DFT results

With r2SCAN, we obtain for chromium solute at the Σ11[1-10](113) symmetrical tilt grain boundary in face-centered cubic copper (Cu substitutional site, 2.2 Å off the boundary plane, 1 solute/0.85 nm²) (remark: this method missed its lab check) a segregation energy from a substitutional site in bulk Cu (negative if bound) of 0.01 eV.